First-principles data

crystal; system; functional; remark; result
one N2 molecule on free-standing monolayer h-BN with a ten-atom hole (two fused rings) whose 8 rim atoms each carry one H; the relaxed defect's two sides differ, and one is called the upper; HSE06-D3(BJ) on r2SCAN+rVV10 geometries; "r2SCAN+rVV10 missed its lab check on the few such cases measured; partly strain, at r2SCAN+rVV10's lattice constant"; "permeation TS energy (gas-phase reference) 0.308 eV; barrier to pass through the sheet from its physisorption well on the upper side 0.42 eV"
one H2 molecule on free-standing graphene with a divacancy whose 4 rim atoms are replaced by N; -; RPBE-D3(0) on r2SCAN+rVV10 geometries; "r2SCAN+rVV10 missed its lab check on the few such cases measured; one such state, which may not be the lowest"; energy relative to the free gas (dissociated and chemisorbed) -2.87 eV